Calculated properties

crystal; symmetry; functional; result
KNa₅Te₃; Cmcm; r²SCAN+rVV10; "field gradient Vzz (K) 1.54 ×10²¹ V/m²; field gradient's asymmetry (K) 0.11; quadrupole coupling size (K) 2.24 MHz; highest NQR line (K) 1.12 MHz"
Rb₃NiO₂; P4₂/mnm; r²SCAN+rVV10; "field gradient Vzz (Ni) 16.2 ×10²¹ V/m²; field gradient's asymmetry (Ni) 0.99; quadrupole coupling size (Ni) 63.5 MHz; highest NQR line (Ni) 36.5 MHz; field gradient Vzz (O) -4.24 ×10²¹ V/m²; field gradient's asymmetry (O) 0.29"
TiNbCAs; P6₃mc; r2SCAN meta-GGA; "field gradient Vzz (Ti) 0.63 ×10²¹ V/m²; field gradient's asymmetry (Ti) 0.00; quadrupole coupling size (Ti) 3.78 MHz; highest NQR line (Ti) 0.811 MHz; field gradient Vzz (Nb) -0.83 ×10²¹ V/m²; field gradient's asymmetry (Nb) 0.00"
Tl₂Zn₃TcF₁₂; R3̄m; r2SCAN meta-GGA; "field gradient Vzz (Tl) 2.64 ×10²¹ V/m²; field gradient's asymmetry (Tl) 0.00; field gradient Vzz (Zn) 7.26 ×10²¹ V/m²; field gradient's asymmetry (Zn) 0.31; quadrupole coupling size (Zn) 21.4 MHz; highest NQR line (Zn) 6.31 MHz"
Li₂B₁₀H₁₀; P6₄22; r2SCAN meta-GGA; "field gradient Vzz (Li) -0.042 ×10²¹ V/m²; field gradient's asymmetry (Li) 0.64; quadrupole coupling size (Li) 0.041 MHz; highest NQR line (Li) 0.022 MHz"
Cs₄HfS₄; I4̄2m; r²SCAN+rVV10; "field gradient Vzz (Cs) 6.23 ×10²¹ V/m²; field gradient's asymmetry (Cs) 0.21; quadrupole coupling size (Cs) 0.517 MHz; highest NQR line (Cs) 0.110 MHz; field gradient Vzz (Hf) -1.55 ×10²¹ V/m²; field gradient's asymmetry (Hf) 0.00"
C₁₆H₁₂F₃NO₄S; P1̄; r²SCAN+rVV10; "field gradient Vzz (N) -10.2 ×10²¹ V/m²; field gradient's asymmetry (N) 0.11; quadrupole coupling size (N) 5.06 MHz; highest NQR line (N) 3.94 MHz; field gradient Vzz (S) 7.91 ×10²¹ V/m²; field gradient's asymmetry (S) 0.21"
LaCuBi₂; P4/nmm; r²SCAN+rVV10; "field gradient Vzz (La) -0.48 ×10²¹ V/m²; field gradient's asymmetry (La) 0.00; quadrupole coupling size (La) 2.40 MHz; highest NQR line (La) 0.515 MHz; field gradient Vzz (Cu) 0.07 ×10²¹ V/m²; field gradient's asymmetry (Cu) 0.00"
Li₂TeO₃; C2/c; r²SCAN+rVV10; "field gradient Vzz (Te) -44.5 ×10²¹ V/m²; field gradient's asymmetry (Te) 0.03"
Zr₂Ru₅B₂P; P4/mbm; r2SCAN meta-GGA; "field gradient Vzz (Zr) -6.75 ×10²¹ V/m²; field gradient's asymmetry (Zr) 0.29; quadrupole coupling size (Zr) 28.7 MHz; highest NQR line (Zr) 8.48 MHz; field gradient Vzz (B) -0.08 ×10²¹ V/m²; field gradient's asymmetry (B) 0.09"
NaCa₂ScTe₄; P2/m; r²SCAN+rVV10; "field gradient Vzz (Na) 0.094 ×10²¹ V/m²; field gradient's asymmetry (Na) 0.24; quadrupole coupling size (Na) 0.235 MHz; highest NQR line (Na) 0.119 MHz; field gradient Vzz (Sc) -1.88 ×10²¹ V/m²; field gradient's asymmetry (Sc) 0.09"
Cr3RuIr4; Pmma; r2SCAN meta-GGA; "field gradient Vzz (Ru) -3.47 ×10²¹ V/m²; field gradient's asymmetry (Ru) 0.17; quadrupole coupling size (Ru) 38.6 MHz; highest NQR line (Ru) 11.5 MHz"